DFT results

Formula	Case	Method	Remark	¹⁷O isotropic hfcc [MHz]	¹⁷O hyperfine tensor eigenvalue closest to zero [MHz]	¹⁷O hyperfine principal value (intermediate in magnitude) [MHz]	Principal ¹⁷O HFCC (largest in magnitude) [MHz]
low-density a-InGaZnO4 model with ρ = 5.53 g·cm⁻³	O atom (neighbours Ga at 1.88 Å (which has 4 O), Zn at 1.89 Å (3 O), Zn at 2.07 Å (5 O); 2.48 Å from the defect) with the most spin in its sphere at interstitial H (charge 0; as H on metal; nearest metals Zn at 1.7 Å, Zn at 1.8 Å, Ga at 3.1 Å, Zn at 3.4 Å and Ga at 3.6 Å)	LAK on r2SCAN geometries	a learned potential made the glass; the structure isn't a minimum in HSE06; this form is never the stable one in HSE06	-50.0	-5.0	-6.0	-138